First-principles data

We ran transition-state theory on r2SCAN+rVV10 on tetrakis(ethylmethylamido)hafnium adsorbed on a full inhibitor layer of ethanol (bound by EtOH + OH* → C2H5O* + H2O; 5.9 per nm²), less one molecule per cell, on amorphous HfO2 surface bearing 6.7 OH groups per nm² (in-plane cell area 1.19 nm², pressure of the gas 10 Pa) (remark: not checked against measurements; crowded by its periodic images; one patch of a glass that a learned potential made; with estimated vibrations) and found that its log10 of the equilibrium fractional coverage of the molecular (non-dissociated) precursor state at 250 °C, ignoring its reactions is -8.0.